DFT results

HSE06 hybrid DFT run on Al2PSb (space group R3m), -3% biaxial strain in the (10-10) plane finished: computed band gap = 0.73 eV
r2SCAN meta-GGA run on BaTiN2 (space group I-42d) finished: mean atomic volume = 17.0 Å3/atom
rVV10 run on ScInSb₂S₆ (space group R3m, No. 160) finished: heat of formation = -0.83 eV per atom
MEAM (force field) run on B19 VPt, +4.5% uniaxial strain along [001] finished: strain energy = 22.97 meV per atom, axial stress under uniaxial loading (tensile positive) = 9.968 GPa
rVV10 run on At₂Cl (space group C2, No. 5), on the lattice of At2Br finished: average nearest-neighbor distance = 2.811 Å, average Cl-site bond length (2 nearest neighbors) = 2.770 Å
HSE06 hybrid DFT run on Cs₂MoO₂S₂ (space group C2/c, No. 15), -3.6% biaxial strain in the (001) plane finished: computed band gap = 3.10 eV
DFT (PBEsol) run on Ag₃Zn₂ intermetallic (space group C2/m, No. 12) finished: unit-cell edge length a = 4.604 Å, cell length b = 14.75 Å, c lattice constant = 2.968 Å, density ρ = 9.750 g/cc, average nearest-neighbor distance = 2.698 Å, mean Ag–neighbor distance (12 nearest neighbors) = 2.819 Å
r2SCAN meta-GGA run on Sc₂Co₂MnFeGe₄ (space group C222, No. 21) (remark: not the ground state) finished: unit-cell edge length a = 5.390 Å, cell length b = 10.63 Å, c lattice constant = 5.390 Å, density ρ = 6.548 g/cc, average nearest-neighbor distance = 2.504 Å